Relaxed structures from a DFT study of S on Si's site next to interstitial Ni in Si (Fd-3m)

They can include metastable forms, forms that only their symmetry keeps from distorting, and reference structures, such as a clean host or a free molecule. Many lattices were held, and may come from another functional. Learned potentials proposed many of the starting structures, and made any amorphous part.

A supercell with the defect (1 Ni, 1 S and 215 Si atoms, charge +1, net moment 1 μB), relaxed in HSE06:
217
Lattice="16.3327 0 0 0 0 16.3327 0 -16.3327 0" pbc="T T T"
Ni 8.016 -0.208 0.211
Si 9.008 -2.244 0.448
Si 6.004 -15.562 0.634
Si 0.675 -15.652 0.68
Si 11.584 -15.656 0.685
Si 3.394 -12.923 0.678
Si 8.855 -12.899 0.696
Si 14.294 -12.929 0.682
Si 0.681 -10.206 0.679
Si 6.124 -10.205 0.679
Si 11.576 -10.203 0.683
Si 3.405 -7.485 0.677
Si 8.85 -7.49 0.676
Si 14.297 -7.488 0.677
Si 0.681 -4.764 0.679
Si 6.139 -4.775 0.665
Si 11.568 -4.768 0.673
Si 3.388 -2.04 0.678
Si 14.291 -2.044 0.676
Si 10.181 -14.313 2.029
Si 15.652 -14.289 2.043
Si 2.037 -11.563 2.046
Si 12.922 -11.578 2.042
Si 4.763 -8.846 2.039
Si 10.212 -8.844 2.042
Si 15.656 -8.845 2.041
Si 2.059 -6.109 2.037
Si 7.489 -6.131 2.037
Si 12.935 -6.128 2.036
Si 4.8 -3.372 2.007
Si 15.652 -3.403 2.039
Si 2.034 -0.677 2.043
Si 12.94 -0.681 2.045
Si 4.739 -14.252 2.092
Si 7.487 -11.548 2.052
Si 10.216 -3.412 2.054
S 7.349 -0.471 2.316
Si 14.294 -15.651 3.406
Si 3.384 -15.65 3.413
Si 0.677 -12.927 3.404
Si 6.129 -12.899 3.422
Si 11.553 -12.946 3.407
Si 3.399 -10.2 3.403
Si 8.852 -10.196 3.41
Si 14.288 -10.21 3.401
Si 0.688 -7.474 3.398
Si 6.126 -7.486 3.399
Si 11.573 -7.484 3.4
Si 8.848 -4.772 3.399
Si 14.288 -4.762 3.398
Si 3.432 -4.737 3.399
Si 0.677 -2.042 3.402
Si 11.567 -2.034 3.397
Si 8.846 -15.572 3.527
Si 6.09 -2.038 3.479
Si 2.032 -14.283 4.774
Si 12.929 -14.292 4.763
Si 7.455 -14.236 4.831
Si 4.754 -11.552 4.775
Si 10.208 -11.565 4.765
Si 15.65 -11.566 4.765
Si 2.039 -8.84 4.763
Si 7.486 -8.841 4.767
Si 12.932 -8.845 4.761
Si 4.769 -6.121 4.757
Si 10.211 -6.126 4.764
Si 15.652 -6.121 4.758
Si 2.046 -3.398 4.758
Si 7.515 -3.4 4.767
Si 12.926 -3.401 4.76
Si 4.743 -0.651 4.796
Si 10.204 -0.698 4.778
Si 15.652 -0.68 4.765
Si 0.675 -15.651 6.129
Si 11.564 -15.643 6.125
Si 3.4 -12.925 6.13
Si 14.288 -12.928 6.125
Si 0.68 -10.205 6.124
Si 6.125 -10.198 6.13
Si 11.573 -10.206 6.123
Si 3.402 -7.48 6.121
Si 8.849 -7.484 6.125
Si 14.295 -7.486 6.12
Si 0.683 -4.763 6.117
Si 6.121 -4.756 6.117
Si 11.57 -4.764 6.123
Si 3.394 -2.045 6.135
Si 8.849 -2.043 6.148
Si 14.288 -2.041 6.12
Si 6.116 -15.641 6.159
Si 8.857 -12.9 6.157
Si 4.752 -14.28 7.506
Si 10.208 -14.287 7.495
Si 15.647 -14.289 7.487
Si 2.038 -11.565 7.488
Si 7.48 -11.554 7.501
Si 12.93 -11.567 7.487
Si 4.761 -8.84 7.486
Si 10.209 -8.849 7.483
Si 15.652 -8.846 7.485
Si 2.039 -6.124 7.482
Si 7.488 -6.121 7.481
Si 12.934 -6.127 7.481
Si 4.762 -3.403 7.486
Si 10.215 -3.409 7.494
Si 15.653 -3.402 7.477
Si 2.037 -0.676 7.49
Si 7.484 -0.679 7.499
Si 12.926 -0.681 7.482
Si 14.287 -15.652 8.845
Si 0.678 -12.929 8.847
Si 3.403 -10.206 8.847
Si 8.851 -10.208 8.849
Si 14.292 -10.208 8.847
Si 0.681 -7.487 8.845
Si 6.125 -7.485 8.843
Si 11.574 -7.49 8.84
Si 3.4 -4.768 8.844
Si 8.848 -4.769 8.847
Si 14.296 -4.766 8.839
Si 0.68 -2.044 8.84
Si 6.121 -2.046 8.849
Si 11.573 -2.042 8.848
Si 3.396 -15.652 8.855
Si 8.849 -15.651 8.853
Si 6.124 -12.924 8.856
Si 11.573 -12.929 8.851
Si 2.035 -14.291 10.212
Si 7.487 -14.291 10.21
Si 12.93 -14.292 10.21
Si 4.761 -11.567 10.213
Si 10.209 -11.571 10.21
Si 15.652 -11.57 10.209
Si 7.484 -8.859 10.2
Si 2.041 -8.848 10.207
Si 12.931 -8.849 10.207
Si 4.761 -6.129 10.203
Si 10.211 -6.135 10.199
Si 15.653 -6.127 10.205
Si 2.038 -3.406 10.202
Si 7.484 -3.41 10.202
Si 12.937 -3.407 10.201
Si 4.759 -0.685 10.205
Si 10.211 -0.682 10.207
Si 15.656 -0.682 10.198
Si 8.852 -7.51 11.547
Si 0.676 -15.654 11.568
Si 6.124 -15.659 11.559
Si 11.571 -15.655 11.568
Si 3.399 -12.93 11.568
Si 8.849 -12.935 11.572
Si 14.293 -12.933 11.57
Si 0.682 -10.21 11.569
Si 6.125 -10.215 11.575
Si 11.572 -10.212 11.569
Si 3.404 -7.49 11.567
Si 14.293 -7.488 11.567
Si 0.682 -4.768 11.566
Si 6.123 -4.773 11.559
Si 11.576 -4.773 11.555
Si 8.849 -2.051 11.554
Si 3.398 -2.047 11.562
Si 14.305 -2.048 11.554
Si 4.756 -14.309 12.919
Si 10.218 -14.288 12.935
Si 15.65 -14.295 12.932
Si 2.041 -11.572 12.933
Si 7.487 -11.583 12.939
Si 12.933 -11.571 12.929
Si 4.763 -8.852 12.93
Si 10.208 -8.854 12.928
Si 15.654 -8.849 12.929
Si 7.482 -6.163 12.889
Si 2.043 -6.129 12.927
Si 12.931 -6.129 12.928
Si 4.759 -3.41 12.916
Si 10.204 -3.42 12.907
Si 15.654 -3.408 12.927
Si 2.036 -0.689 12.924
Si 7.485 -0.693 12.912
Si 12.949 -0.686 12.906
Si 8.856 -4.822 14.233
Si 11.594 -2.069 14.241
Si 3.393 -15.654 14.284
Si 8.851 -15.677 14.276
Si 14.289 -15.658 14.29
Si 6.111 -12.959 14.286
Si 0.68 -12.933 14.292
Si 11.574 -12.929 14.297
Si 3.407 -10.216 14.291
Si 8.846 -10.212 14.293
Si 14.295 -10.211 14.29
Si 0.685 -7.49 14.288
Si 6.127 -7.492 14.284
Si 11.572 -7.493 14.289
Si 3.405 -4.767 14.286
Si 14.293 -4.768 14.289
Si 6.129 -2.053 14.274
Si 0.678 -2.045 14.29
Si 7.487 -8.848 15.649
Si 4.764 -6.13 15.645
Si 10.209 -6.132 15.645
Si 15.657 -6.128 15.65
Si 7.479 -3.48 15.565
Si 2.04 -3.41 15.646
Si 12.929 -3.406 15.649
Si 4.748 -0.709 15.635
Si 10.285 -0.679 15.607
Si 2.04 -14.295 15.654
Si 7.53 -14.269 15.665
Si 12.936 -14.289 15.654
Si 4.771 -11.579 15.655
Si 10.219 -11.559 15.653
Si 15.655 -11.57 15.653
Si 2.046 -8.85 15.652
Si 12.937 -8.849 15.65
Si 15.651 -0.683 15.65
